Relaxed structures from a DFT study of interstitial H near the interface of Al2O3 on 4H-SiC(0001)

They can include metastable forms and reference structures, such as a clean host or a free molecule. Learned potentials proposed many of the starting structures, and made any amorphous part.

A periodic cell (Al50C75H5O81Si75, net moment 1 μB), relaxed in r2SCAN:
286
Lattice="11.0974 0 0 -0.4268 11.0892 0 0.2194 0.2714 24.2736" pbc="T T T"
C 8.181 0.787 0.147
C 10.338 3.1 0.229
C 7.319 3.736 0.243
C 4.289 4.449 0.174
C 6.495 6.662 0.204
C 0.469 8.219 0.157
C 5.606 9.612 0.238
C 0.038 0.123 0.308
C 5.181 1.507 0.308
C 3.472 7.529 0.311
C 8.695 8.913 0.285
C 2.224 2.34 0.35
C 1.305 5.255 0.39
C 9.47 5.983 0.433
C 2.642 10.39 0.512
Si 6.492 0.258 0.818
Si 8.618 2.514 0.802
Si 5.606 3.261 0.841
Si 4.758 6.189 0.768
Si 6.909 8.397 0.815
Si 3.491 1.045 0.944
Si 0.468 1.858 0.886
Si 7.737 5.448 0.898
Si 1.73 7.029 0.86
Si 0.885 9.914 0.855
Si 9.002 10.686 0.897
Si 2.646 4.053 0.997
Si 9.937 7.702 0.977
Si 3.965 9.189 0.999
Si 10.715 4.747 1.065
C 6.464 0.295 2.745
C 8.604 2.517 2.741
C 4.743 6.221 2.717
C 6.912 8.425 2.74
C 3.47 1.064 2.822
C 0.492 1.808 2.789
C 5.599 3.264 2.756
C 2.617 4.026 2.85
C 7.733 5.468 2.793
C 1.758 6.976 2.776
C 9.894 7.703 2.841
C 0.893 9.925 2.779
C 9.009 10.659 2.79
C 10.72 4.743 2.896
C 3.912 9.19 2.857
Si 1.755 0.557 3.414
Si 9.869 1.298 3.406
Si 6.89 2.024 3.372
Si 3.909 2.785 3.436
Si 8.997 4.231 3.438
Si 6.019 4.987 3.392
Si 3.049 5.759 3.416
Si 8.169 7.196 3.413
Si 5.198 7.932 3.395
Si 2.183 8.697 3.422
Si 10.292 9.436 3.43
Si 7.306 10.155 3.397
Si 4.339 10.916 3.43
Si 0.911 3.511 3.468
Si 0.066 6.479 3.464
C 1.752 0.548 5.314
C 9.863 1.294 5.312
C 6.876 2.025 5.288
C 3.894 2.773 5.328
C 0.906 3.506 5.349
C 9.001 4.239 5.331
C 6.016 4.987 5.299
C 3.037 5.738 5.319
C 0.052 6.467 5.346
C 8.157 7.2 5.313
C 5.177 7.933 5.302
C 2.176 8.681 5.319
C 10.288 9.429 5.322
C 7.298 10.153 5.3
C 4.318 10.906 5.32
Si 6.451 0.3 5.925
Si 3.46 1.044 5.934
Si 0.474 1.777 5.944
Si 8.572 2.516 5.937
Si 5.606 3.262 5.929
Si 2.614 4.007 5.948
Si 7.722 5.477 5.937
Si 4.746 6.216 5.938
Si 9.86 7.701 5.942
Si 6.876 8.43 5.933
Si 3.89 9.171 5.926
Si 0.898 9.91 5.94
Si 9.002 10.655 5.93
Si 10.712 4.738 5.955
Si 1.755 6.959 5.954
C 6.436 0.291 7.814
C 3.453 1.038 7.822
C 0.471 1.771 7.833
C 8.561 2.514 7.834
C 5.601 3.261 7.825
C 2.607 3.995 7.841
C 10.704 4.733 7.845
C 7.722 5.479 7.83
C 4.737 6.21 7.83
C 1.742 6.941 7.844
C 9.85 7.699 7.826
C 6.862 8.427 7.824
C 3.875 9.165 7.824
C 0.893 9.895 7.829
C 8.995 10.651 7.821
Si 8.13 0.784 8.449
Si 5.165 1.532 8.436
Si 10.273 2.997 8.448
Si 10.711 11.127 8.441
Si 2.182 2.268 8.459
Si 7.298 3.768 8.478
Si 4.318 4.483 8.462
Si 1.317 5.213 8.475
Si 9.424 5.982 8.469
Si 6.442 6.702 8.469
Si 3.45 7.435 8.455
Si 0.455 8.168 8.469
Si 8.564 8.924 8.456
Si 5.581 9.654 8.456
Si 2.595 10.404 8.452
C 5.16 1.536 10.312
C 10.258 2.981 10.331
C 3.427 7.418 10.348
C 8.545 8.929 10.346
C 10.709 11.109 10.327
C 8.105 0.775 10.351
C 2.184 2.263 10.377
C 7.301 3.785 10.409
C 4.314 4.469 10.365
C 1.307 5.186 10.386
C 9.427 5.997 10.354
C 6.436 6.699 10.36
C 0.447 8.148 10.377
C 5.554 9.642 10.358
C 2.583 10.407 10.357
Si 0.457 1.753 10.909
Si 8.547 2.497 10.917
Si 3.842 9.135 10.932
Si 8.982 10.649 10.911
Si 6.388 0.276 10.968
Si 3.474 1.041 10.962
Si 5.6 3.242 10.971
Si 2.61 3.984 10.975
Si 10.666 4.719 10.964
Si 4.734 6.205 10.96
Si 1.726 6.901 10.976
Si 9.818 7.717 11.009
Si 6.831 8.422 11.001
Si 0.882 9.872 10.956
Si 7.747 5.536 11.054
H 0.466 1.7 12.387
O 10.531 4.672 12.549
H 4.691 6.19 12.455
O 6.184 0.281 12.605
O 3.631 1.091 12.644
O 8.476 2.429 12.585
O 5.584 3.122 12.643
O 1.799 6.85 12.638
O 6.834 8.328 12.617
O 3.697 9.189 12.577
O 0.837 9.672 12.608
O 9.086 10.725 12.554
O 2.761 3.981 12.655
O 7.911 5.743 12.69
O 9.648 7.925 12.695
Al 4.221 10.734 13.425
Al 8.011 7.406 13.548
Al 3.958 2.804 13.636
Al 9.606 1.087 13.724
Al 9.363 4.066 13.703
Al 1.972 8.452 13.672
Al 10.176 9.476 13.67
Al 6.892 2.293 13.802
Al 2.578 5.404 13.931
O 10.36 2.628 14.183
O 10.524 11.14 14.399
O 7.974 0.925 14.531
O 7.742 3.733 14.596
O 8.376 9.154 14.635
O 2.698 10.124 14.561
O 5.176 1.867 14.694
O 3.931 4.346 14.749
O 2.891 7.077 14.709
O 2.11 1.758 14.787
O 0.389 8.674 14.761
Al 1.16 11.127 14.831
O 5.232 10.152 14.874
Al 7.028 10.395 14.94
O 1.268 4.584 14.954
Al 0.755 2.842 15.073
O 9.745 5.205 15.086
O 7.688 6.865 15.288
Al 7.913 5.116 15.734
Al 0.138 5.526 15.961
Al 3.915 9.537 15.971
Al 4.825 1.388 16.332
Al 4.441 4.382 16.436
Al 8.08 8.398 16.358
Al 2.9 7.156 16.471
O 1.021 6.884 16.637
Al 0.418 8.62 16.597
O 0.683 10.68 16.555
O 11.066 2.392 16.653
O 6.238 4.353 16.711
O 7.251 10.04 16.709
O 4.598 7.97 16.754
O 2.379 8.872 16.815
O 3.593 11.043 16.923
O 9.711 8.539 17.094
O 6.345 1.348 17.18
O 4.055 2.774 17.173
O 3.262 5.533 17.247
O 8.779 5.04 17.337
Al 0.334 0.919 17.532
O 0.279 4.741 17.607
Al 6.899 2.98 17.711
Al 10.009 3.556 17.707
Al 2.038 10.456 17.798
O 8.568 2.51 17.91
O 7.26 7.568 17.879
Al 6.579 10.995 18.066
O 1.948 1.094 18.291
Al 1.835 5.232 18.35
Al 8.573 6.436 18.4
Al 5.404 7.868 18.354
O 0.642 8.993 18.533
Al 3.269 2.182 18.648
O 9.81 11.211 18.558
O 5.538 9.724 18.781
Al 9.987 9.086 18.918
O 2.303 3.627 19.151
O 10.499 2.737 19.259
H 7.703 8.751 19.301
Al 9.18 1.397 19.377
O 6.228 3.437 19.351
O 9.773 7.261 19.384
O 2.611 10.068 19.413
O 7.367 0.912 19.54
O 5.529 6.296 19.465
O 4.572 1.174 19.558
O 1.673 6.46 19.633
O 3.804 7.958 19.569
Al 1.987 8.336 19.639
O 8.322 9.394 19.684
O 8.221 5.416 19.802
Al 4.246 10.424 19.782
Al 6.567 5.027 20.011
Al 0.87 3.081 20.075
Al 5.967 2.043 20.449
Al 4.442 6.884 20.79
O 1.338 1.653 20.945
Al 9.408 6.281 20.929
O 9.594 1.024 21.144
O 10.445 9.672 21.078
O 0.635 4.387 21.171
Al 1.477 6.019 21.432
Al 11.259 0.353 21.522
O 4.387 2.714 21.521
O 1.75 8.431 21.467
Al 8.588 9.217 21.515
O 4.414 10.173 21.522
O 3.406 5.635 21.582
O 8.23 7.417 21.664
O 7.209 2.298 21.828
O 6.48 5.085 21.819
O 10.913 6.84 21.75
O 5.66 7.794 21.757
Al 2.873 1.641 21.914
O 7.221 10.286 22.02
O 9.235 4.69 22.066
Al 2.864 9.568 22.328
O 2.099 11.099 22.318
Al 8.283 0.876 22.396
Al 0.06 8.489 22.446
Al 6.845 6.759 22.534
Al 7.68 3.911 22.567
Al 3.926 4.181 22.59
Al 5.669 9.466 22.559
Al 10.859 4.292 22.75
O 11.106 0.529 23.193
O 2.598 2.895 23.152
O 1.247 5.347 23.227
O 3.714 8.301 23.209
O 9.386 9.107 23.152
H 5.375 1.771 23.486
H 9.732 6.305 23.619

A periodic cell (Al50C75H5O81Si75, net moment 1 μB), relaxed in r2SCAN:
286
Lattice="11.0974 0 0 -0.4268 11.0892 0 0.2194 0.2714 24.2736" pbc="T T T"
C 8.162 0.803 0.143
C 7.286 3.741 0.228
C 4.253 4.427 0.179
C 6.44 6.669 0.196
C 0.421 8.194 0.183
C 5.574 9.653 0.211
C 0.044 0.076 0.304
C 5.154 1.514 0.328
C 10.285 3.053 0.26
C 3.429 7.507 0.323
C 8.655 8.908 0.269
C 2.576 10.459 0.29
C 2.187 2.316 0.383
C 1.24 5.216 0.394
C 9.428 5.97 0.426
Si 6.471 0.278 0.832
Si 8.571 2.517 0.822
Si 4.717 6.177 0.782
Si 6.869 8.398 0.792
Si 0.435 1.823 0.901
Si 5.58 3.268 0.853
Si 7.692 5.455 0.888
Si 1.685 7.005 0.86
Si 3.909 9.203 0.927
Si 0.859 9.88 0.881
Si 8.982 10.676 0.862
Si 3.471 1.06 0.989
Si 2.608 4.04 0.995
Si 9.895 7.689 0.979
Si 10.664 4.729 1.071
C 6.455 0.299 2.743
C 8.575 2.518 2.747
C 4.722 6.214 2.719
C 6.888 8.434 2.715
C 3.456 1.051 2.832
C 0.473 1.796 2.79
C 5.582 3.264 2.76
C 2.595 4.019 2.845
C 7.708 5.471 2.783
C 1.734 6.96 2.772
C 9.867 7.699 2.837
C 3.88 9.204 2.796
C 0.9 9.914 2.775
C 9.008 10.663 2.76
C 10.69 4.733 2.897
Si 1.74 0.549 3.421
Si 9.85 1.298 3.404
Si 6.872 2.027 3.382
Si 3.893 2.785 3.437
Si 8.97 4.234 3.44
Si 6.001 4.991 3.396
Si 3.03 5.751 3.415
Si 8.144 7.199 3.405
Si 5.171 7.94 3.366
Si 2.174 8.683 3.414
Si 10.285 9.433 3.417
Si 7.301 10.157 3.382
Si 4.33 10.908 3.425
Si 0.89 3.506 3.465
Si 0.044 6.472 3.461
C 1.748 0.549 5.309
C 9.857 1.297 5.302
C 6.869 2.026 5.287
C 3.889 2.774 5.32
C 0.899 3.505 5.339
C 8.991 4.243 5.325
C 6.01 4.991 5.294
C 3.033 5.737 5.31
C 0.047 6.468 5.337
C 8.147 7.206 5.3
C 5.168 7.943 5.276
C 2.178 8.681 5.307
C 10.288 9.433 5.305
C 7.299 10.157 5.283
C 4.316 10.904 5.309
Si 6.45 0.3 5.92
Si 3.459 1.044 5.929
Si 0.469 1.778 5.939
Si 8.568 2.519 5.933
Si 5.601 3.267 5.925
Si 2.609 4.008 5.94
Si 10.707 4.738 5.946
Si 7.716 5.484 5.93
Si 4.741 6.225 5.927
Si 1.755 6.959 5.946
Si 9.856 7.705 5.929
Si 6.869 8.436 5.922
Si 3.89 9.174 5.925
Si 0.9 9.912 5.932
Si 9.003 10.659 5.922
C 6.444 0.295 7.805
C 3.461 1.044 7.81
C 0.477 1.775 7.821
C 8.569 2.518 7.821
C 5.607 3.269 7.811
C 2.613 4.002 7.824
C 10.713 4.735 7.827
C 7.73 5.488 7.811
C 4.745 6.224 7.817
C 1.757 6.949 7.829
C 9.86 7.706 7.806
C 6.868 8.436 7.812
C 3.888 9.174 7.82
C 0.906 9.904 7.815
C 9.004 10.658 7.806
Si 8.14 0.788 8.442
Si 5.175 1.54 8.426
Si 2.189 2.275 8.447
Si 10.282 3.002 8.44
Si 4.324 4.497 8.443
Si 9.436 5.986 8.447
Si 0.471 8.177 8.448
Si 8.574 8.931 8.442
Si 10.721 11.132 8.435
Si 7.309 3.778 8.459
Si 1.326 5.223 8.459
Si 6.455 6.71 8.462
Si 3.463 7.449 8.456
Si 5.595 9.662 8.463
Si 2.609 10.412 8.451
C 8.123 0.781 10.338
C 5.177 1.551 10.296
C 10.273 2.987 10.32
C 4.327 4.489 10.338
C 9.456 5.999 10.317
C 0.483 8.163 10.339
C 8.573 8.937 10.32
C 10.728 11.117 10.317
C 2.198 2.278 10.356
C 7.322 3.796 10.373
C 1.327 5.203 10.362
C 6.464 6.704 10.35
C 3.456 7.443 10.354
C 5.587 9.656 10.373
C 2.611 10.422 10.355
Si 0.476 1.761 10.904
Si 8.557 2.503 10.897
Si 5.621 3.267 10.923
Si 2.623 4.001 10.943
Si 10.691 4.727 10.946
Si 0.907 9.882 10.943
Si 9 10.654 10.911
Si 6.409 0.299 10.977
Si 3.489 1.064 10.954
Si 7.786 5.54 11.037
Si 4.761 6.219 10.952
Si 1.75 6.918 10.957
Si 9.86 7.719 10.956
Si 6.876 8.423 11.007
Si 3.878 9.165 10.958
H 0.507 1.712 12.38
H 4.721 6.19 12.445
O 10.586 4.665 12.531
O 9.092 10.733 12.546
O 6.195 0.365 12.612
O 3.636 1.15 12.632
O 8.446 2.445 12.559
O 5.61 3.19 12.593
O 2.771 4.008 12.623
O 1.831 6.868 12.62
O 9.763 7.89 12.609
O 6.923 8.292 12.607
O 3.756 9.257 12.614
O 0.893 9.685 12.589
O 8.008 5.701 12.668
Al 4.264 10.843 13.474
Al 4.013 2.893 13.554
Al 8.132 7.427 13.555
Al 2.034 8.487 13.647
Al 6.909 2.344 13.737
Al 9.352 4.097 13.653
Al 10.201 9.434 13.672
Al 9.585 1.04 13.756
Al 2.566 5.422 13.905
O 10.336 2.62 14.14
O 10.512 11.121 14.412
O 7.979 1.024 14.598
O 5.142 1.941 14.627
O 7.738 3.759 14.574
O 8.743 8.904 14.606
O 2.731 10.157 14.592
O 3.945 4.389 14.705
O 2.9 7.083 14.693
O 0.504 8.742 14.75
O 2.063 1.696 14.864
O 1.276 4.558 14.94
Al 1.123 11.073 14.872
Al 0.725 2.806 15.042
O 9.757 5.216 15.055
O 5.176 10.475 15.124
O 7.649 6.819 15.229
Al 7.923 5.123 15.714
Al 6.711 11.184 15.782
Al 0.141 5.51 15.934
Al 3.84 9.628 16.032
Al 4.758 1.376 16.242
Al 8.221 8.391 16.213
Al 4.466 4.378 16.384
Al 2.873 7.163 16.444
O 11.011 2.368 16.628
O 1.007 6.88 16.609
Al 0.421 8.618 16.562
O 0.622 10.652 16.622
O 6.244 4.368 16.716
O 4.563 8.041 16.724
O 2.334 8.872 16.837
O 6.412 1.381 16.886
O 7.435 10.027 16.882
O 3.491 11.116 17.018
O 4.043 2.772 17.118
O 9.785 8.503 17.136
O 3.264 5.518 17.207
O 8.837 5.011 17.324
Al 0.257 0.918 17.568
O 0.315 4.712 17.588
Al 6.878 2.95 17.68
Al 10.038 3.541 17.707
O 7.36 7.496 17.665
Al 1.963 10.416 17.863
O 8.554 2.579 18.036
Al 5.685 7.861 18.075
Al 1.876 5.089 18.293
O 1.874 1.046 18.396
Al 8.537 6.382 18.382
O 9.666 11.236 18.548
Al 3.288 2.101 18.569
O 0.646 9.014 18.688
Al 7.236 10.32 18.675
O 5.625 9.524 18.832
Al 9.951 8.938 18.962
O 10.641 2.629 19.208
O 2.336 3.529 19.161
O 5.305 6.518 19.217
O 6.2 3.419 19.324
O 2.821 9.918 19.318
Al 9.169 1.475 19.392
O 9.802 7.117 19.372
O 4.621 1.195 19.458
O 7.415 0.799 19.559
O 1.972 6.348 19.633
O 8.271 9.281 19.63
Al 4.402 10.502 19.637
O 7.947 5.543 19.802
Al 1.92 8.436 19.848
Al 6.249 5.116 19.965
Al 0.996 2.827 20.127
Al 3.801 6.259 20.271
Al 5.927 2.064 20.454
O 3.57 7.973 20.645
Al 9.346 6.253 20.923
O 1.53 1.353 21.035
O 10.276 9.672 21.026
O 9.661 1.209 21.208
O 0.582 4.139 21.206
H 5.065 8.05 21.231
Al 8.529 9.195 21.44
O 4.534 10.346 21.413
Al 11.165 0.274 21.502
Al 1.366 5.744 21.539
O 1.485 8.989 21.515
O 4.424 2.522 21.614
O 3.132 5.352 21.684
O 11.005 6.854 21.657
O 8.28 7.401 21.746
O 7.206 2.364 21.797
O 6.412 5.178 21.84
O 5.901 8.159 21.76
O 9.207 4.683 22.013
O 7.338 10.457 21.977
Al 2.99 1.413 22.139
Al 3.123 9.268 22.072
Al 8.306 1.021 22.399
Al 7.604 3.995 22.533
Al 6.794 6.827 22.524
Al 0.008 8.543 22.484
Al 5.812 9.796 22.535
Al 3.928 4.048 22.613
Al 10.753 4.128 22.765
O 2.785 10.925 23.037
O 9.359 9.162 23.136
O 0.418 0.376 23.152
O 2.589 2.795 23.18
O 3.657 8.067 23.184
O 1.063 5.245 23.271
H 5.359 1.777 23.507
H 9.708 6.284 23.613

A periodic cell (Al50C75H5O81Si75, charge -1), relaxed in r2SCAN:
286
Lattice="11.0974 0 0 -0.4268 11.0892 0 0.2194 0.2714 24.2736" pbc="T T T"
C 8.189 0.778 0.143
C 10.341 3.092 0.22
C 7.314 3.723 0.234
C 4.288 4.426 0.159
C 6.482 6.66 0.185
C 0.468 8.207 0.155
C 2.654 10.328 0.236
C 0.043 0.106 0.299
C 5.189 1.488 0.298
C 2.23 2.299 0.34
C 3.515 7.518 0.263
C 8.69 8.901 0.281
C 5.612 9.62 0.279
C 1.311 5.239 0.376
C 9.47 5.974 0.425
Si 6.505 0.26 0.826
Si 8.624 2.503 0.793
Si 5.602 3.237 0.834
Si 4.754 6.169 0.765
Si 1.751 7.02 0.817
Si 6.91 8.398 0.817
Si 0.933 9.91 0.823
Si 3.486 0.951 0.866
Si 0.47 1.839 0.874
Si 7.739 5.435 0.886
Si 9.014 10.674 0.891
Si 2.647 4.021 0.98
Si 9.94 7.695 0.971
Si 3.93 9.205 0.978
Si 10.721 4.738 1.054
C 6.476 0.289 2.747
C 8.611 2.51 2.732
C 5.605 3.249 2.745
C 4.753 6.205 2.706
C 1.778 6.967 2.746
C 6.919 8.414 2.736
C 3.476 1.029 2.769
C 0.499 1.797 2.778
C 2.625 4.008 2.832
C 7.737 5.461 2.779
C 9.903 7.695 2.833
C 3.916 9.175 2.836
C 0.906 9.916 2.752
C 9.017 10.649 2.784
C 10.73 4.735 2.885
Si 1.767 0.543 3.392
Si 9.878 1.289 3.396
Si 6.9 2.016 3.367
Si 3.912 2.753 3.403
Si 9.006 4.224 3.425
Si 6.025 4.974 3.382
Si 3.059 5.744 3.398
Si 0.083 6.473 3.445
Si 8.178 7.189 3.406
Si 5.2 7.925 3.381
Si 2.192 8.69 3.406
Si 10.31 9.431 3.414
Si 7.316 10.147 3.392
Si 4.344 10.902 3.412
Si 0.919 3.498 3.454
C 1.765 0.543 5.296
C 9.875 1.29 5.301
C 6.889 2.021 5.28
C 3.905 2.761 5.302
C 0.918 3.5 5.334
C 9.013 4.236 5.317
C 6.028 4.983 5.287
C 3.051 5.731 5.301
C 0.07 6.463 5.33
C 8.17 7.196 5.304
C 5.189 7.929 5.29
C 2.19 8.677 5.307
C 10.304 9.426 5.309
C 7.311 10.148 5.294
C 4.33 10.9 5.306
Si 6.462 0.295 5.917
Si 3.471 1.037 5.921
Si 0.487 1.771 5.932
Si 8.586 2.513 5.928
Si 5.615 3.257 5.914
Si 2.628 3.999 5.929
Si 10.727 4.734 5.94
Si 7.735 5.474 5.926
Si 4.758 6.215 5.927
Si 1.773 6.955 5.943
Si 9.877 7.699 5.929
Si 6.887 8.426 5.928
Si 3.904 9.168 5.92
Si 0.913 9.909 5.93
Si 9.018 10.652 5.921
C 6.452 0.292 7.805
C 3.468 1.039 7.809
C 0.485 1.77 7.821
C 8.577 2.514 7.821
C 5.614 3.264 7.808
C 2.622 3.997 7.82
C 10.722 4.731 7.827
C 7.739 5.48 7.813
C 4.753 6.216 7.821
C 1.766 6.945 7.832
C 9.871 7.7 7.811
C 6.879 8.429 7.819
C 3.896 9.17 7.821
C 0.913 9.9 7.819
C 9.013 10.653 7.811
Si 8.147 0.784 8.443
Si 5.18 1.535 8.426
Si 2.196 2.271 8.445
Si 10.289 2.997 8.44
Si 4.331 4.49 8.444
Si 8.584 8.927 8.449
Si 10.728 11.128 8.442
Si 7.314 3.771 8.462
Si 1.334 5.218 8.46
Si 9.443 5.981 8.453
Si 6.463 6.703 8.464
Si 3.471 7.445 8.459
Si 0.478 8.173 8.456
Si 5.603 9.659 8.464
Si 2.615 10.407 8.453
C 8.123 0.778 10.339
C 5.175 1.549 10.298
C 10.271 2.983 10.324
C 4.326 4.485 10.342
C 9.453 5.997 10.329
C 8.574 8.934 10.329
C 10.728 11.113 10.331
C 2.197 2.276 10.356
C 7.318 3.792 10.384
C 1.325 5.201 10.367
C 6.464 6.7 10.353
C 3.457 7.441 10.361
C 0.48 8.159 10.354
C 5.589 9.657 10.374
C 2.609 10.417 10.358
Si 0.475 1.76 10.911
Si 8.555 2.497 10.906
Si 5.614 3.262 10.936
Si 2.621 3.999 10.949
Si 8.997 10.651 10.924
Si 6.408 0.3 10.982
Si 3.485 1.059 10.955
Si 10.685 4.722 10.955
Si 7.782 5.538 11.049
Si 4.761 6.215 10.956
Si 1.75 6.916 10.968
Si 9.853 7.719 10.98
Si 6.872 8.421 11.009
Si 3.881 9.166 10.966
Si 0.908 9.877 10.963
H 0.504 1.722 12.387
H 4.725 6.184 12.448
O 10.562 4.656 12.539
O 6.191 0.387 12.618
O 3.618 1.144 12.63
O 8.43 2.424 12.567
O 5.584 3.181 12.608
O 2.757 4.012 12.63
O 1.82 6.864 12.631
O 9.731 7.895 12.635
O 6.9 8.288 12.608
O 3.772 9.266 12.614
O 0.89 9.679 12.609
O 9.061 10.729 12.56
O 7.989 5.703 12.683
Al 4.257 10.839 13.486
Al 3.974 2.884 13.572
Al 8.085 7.43 13.591
Al 6.881 2.32 13.739
Al 9.324 4.111 13.673
Al 1.988 8.48 13.685
Al 10.143 9.417 13.727
Al 9.552 1.044 13.771
Al 2.54 5.429 13.926
O 10.305 2.625 14.16
O 10.485 11.117 14.416
O 7.946 1.015 14.621
O 5.081 1.907 14.639
O 7.7 3.755 14.572
O 2.699 10.148 14.588
O 3.899 4.379 14.735
O 2.871 7.091 14.715
O 8.668 8.897 14.65
O 0.447 8.701 14.776
O 2.033 1.719 14.853
O 1.234 4.584 14.943
Al 1.109 11.088 14.856
Al 0.694 2.834 15.064
O 9.711 5.246 15.058
O 5.166 10.423 15.099
O 7.553 6.824 15.265
Al 7.836 5.124 15.722
Al 6.658 11.172 15.801
Al 0.099 5.534 15.946
Al 3.834 9.619 16.042
Al 4.677 1.399 16.274
Al 8.083 8.385 16.271
Al 4.401 4.397 16.426
Al 2.883 7.191 16.473
Al 0.39 8.614 16.611
O 0.613 10.662 16.589
O 10.995 2.418 16.651
O 6.187 4.348 16.707
O 1.011 6.874 16.658
O 4.56 8.043 16.749
O 2.323 8.886 16.842
O 6.333 1.358 16.88
O 7.355 10.03 16.937
O 3.467 11.102 17.009
O 9.693 8.453 17.138
O 4.004 2.789 17.173
O 3.25 5.566 17.246
O 8.739 5.051 17.31
Al 0.255 0.928 17.505
Al 6.833 2.912 17.632
O 0.226 4.756 17.591
Al 9.93 3.59 17.695
O 7.193 7.507 17.806
O 8.499 2.525 17.914
Al 1.942 10.45 17.866
O 1.845 1.092 18.345
Al 1.777 5.284 18.314
Al 5.398 7.802 18.31
Al 8.517 6.445 18.378
O 9.683 11.295 18.493
Al 3.195 2.178 18.633
O 0.605 9.009 18.59
Al 7.152 10.31 18.733
Al 9.941 8.958 18.943
O 5.58 9.533 19.027
O 2.254 3.664 19.104
O 10.405 2.84 19.28
O 6.203 3.366 19.315
Al 9.163 1.465 19.389
O 9.757 7.191 19.396
O 2.633 10.02 19.418
O 4.538 1.166 19.53
O 5.508 6.239 19.471
O 3.724 7.844 19.491
O 7.363 0.826 19.558
O 1.61 6.463 19.651
Al 1.962 8.339 19.702
O 8.328 9.398 19.682
O 8.183 5.398 19.786
Al 4.24 10.443 19.808
Al 0.808 3.172 20.037
Al 6.55 4.951 19.982
Al 5.958 1.983 20.424
Al 4.3 6.761 20.688
H 6.295 8.023 20.829
O 1.283 1.802 20.945
Al 9.375 6.249 20.922
O 9.641 0.982 21.13
O 10.471 9.625 21.104
O 0.568 4.456 21.152
Al 0.329 0.309 21.533
O 4.379 2.658 21.511
Al 1.419 6.066 21.452
Al 8.616 9.246 21.481
O 3.377 5.559 21.579
O 8.177 7.417 21.63
O 5.7 7.823 21.578
O 1.79 8.345 21.562
O 4.358 10.278 21.589
Al 2.818 1.596 21.847
O 7.223 2.275 21.8
O 6.459 5.062 21.806
O 10.848 6.841 21.782
O 1.806 11.017 21.944
O 7.194 10.267 22.016
O 9.197 4.686 22.072
Al 8.341 0.86 22.38
Al 6.871 6.696 22.549
Al 0.058 8.479 22.452
Al 7.662 3.874 22.56
Al 3.909 4.109 22.586
Al 5.602 9.567 22.635
Al 2.81 9.691 22.567
Al 10.838 4.284 22.738
O 2.6 2.824 23.139
O 3.892 8.264 23.132
O 9.361 9.079 23.149
O 11.045 0.536 23.192
O 1.24 5.326 23.218
H 5.412 1.745 23.475
H 9.745 6.304 23.613
